compound & symmetry & method & electron-phonon coupling constant λ \\
\hline
Li7In & Fm-3m, no. 225 & linear response in r2SCAN & 0.54 \\
Sc2RuZn3 & R-3m, no. 166 & linear response in PBEsol & 0.41 \\